DFT results

| Compound | Space group | Theory | Result |
|---|---|---|---|
| AgNi2F6 | P42/mnm | r2SCAN+U | mean Bader basin volume (Ag) 14.8 Å³; mean Bader basin volume (Ni) 8.9 Å³; mean Bader basin volume (F) 12.8 Å³ |
| FeRhPd2 | Pmmn | r2SCAN | mean Bader basin volume (Fe) 10.6 Å³; mean Bader basin volume (Rh) 15.4 Å³; mean Bader basin volume (Pd) 15.3 Å³ |
| NiInZrTe3 | P21/m | r2SCAN+rVV10 | mean Bader basin volume (Ni) 14.5 Å³; mean Bader basin volume (In) 26.9 Å³; mean Bader basin volume (Zr) 14.9 Å³; mean Bader basin volume (Te) 35.4 Å³ |
| Cu2HgGeTe3S | Cm | r2SCAN+rVV10 | mean Bader basin volume (Cu) 16.1 Å³; mean Bader basin volume (Hg) 27.4 Å³; mean Bader basin volume (Ge) 19.2 Å³; mean Bader basin volume (Te) 34.4 Å³; mean Bader basin volume (S) 24.8 Å³ |
| Sr2Pd5Ge3 | Ibam | r2SCAN | mean Bader basin volume (Sr) 18.2 Å³; mean Bader basin volume (Pd) 21.7 Å³; mean Bader basin volume (Ge) 18.3 Å³ |
| Pt5GaSn | P4/mmm | r2SCAN | mean Bader basin volume (Pt) 18.3 Å³; mean Bader basin volume (Ga) 10.0 Å³; mean Bader basin volume (Sn) 13.4 Å³ |
| Sc2CoPt | P4/mmm | r2SCAN | mean Bader basin volume (Sc) 10.4 Å³; mean Bader basin volume (Co) 20.5 Å³; mean Bader basin volume (Pt) 25.3 Å³ |
| MgNi3As2 | C2/m | r2SCAN | mean Bader basin volume (Mg) 5.8 Å³; mean Bader basin volume (Ni) 12.7 Å³; mean Bader basin volume (As) 19.2 Å³ |
| Hf5Co4Zn | P4/mmm | r2SCAN | mean Bader basin volume (Hf) 14.6 Å³; mean Bader basin volume (Co) 17.9 Å³; mean Bader basin volume (Zn) 18.5 Å³ |
| Zr2ZnGa | P2_1/m | r2SCAN | mean Bader basin volume (Zr) 17.2 Å³; mean Bader basin volume (Zn) 19.5 Å³; mean Bader basin volume (Ga) 22.1 Å³ |
| CaGe2VO7 | C2 | r2SCAN+U | mean Bader basin volume (Ca) 11.8 Å³; mean Bader basin volume (Ge) 7.7 Å³; mean Bader basin volume (V) 7.1 Å³; mean Bader basin volume (O) 14.2 Å³ |
| C12H8Ca2O6 | P2_1/c | r2SCAN+rVV10 | mean Bader basin volume (Ca) 11.6 Å³; mean Bader basin volume (H) 5.5 Å³; mean Bader basin volume (C) 9.9 Å³; mean Bader basin volume (O) 15.0 Å³ |
| C7H7Cl2CuN7 | P-1 | r2SCAN+rVV10 | mean Bader basin volume (Cu) 10.5 Å³; mean Bader basin volume (C) 9.5 Å³; mean Bader basin volume (N) 13.2 Å³; mean Bader basin volume (H) 5.8 Å³; mean Bader basin volume (Cl) 33.3 Å³ |
| La2Ir4SnAs3 | P-4m2 | r2SCAN | mean Bader basin volume (La) 20.4 Å³; mean Bader basin volume (Ir) 21.3 Å³; mean Bader basin volume (Sn) 17.1 Å³; mean Bader basin volume (As) 16.8 Å³ |
| Ga2Sn3Br8 | C2/m | r2SCAN+rVV10 | mean Bader basin volume (Ga) 25.2 Å³; mean Bader basin volume (Sn) 24.0 Å³; mean Bader basin volume (Br) 38.8 Å³ |
| RbMnO2 | P-1 | r2SCAN+U | mean Bader basin volume (Rb) 25.8 Å³; mean Bader basin volume (Mn) 10.5 Å³; mean Bader basin volume (O) 15.7 Å³ |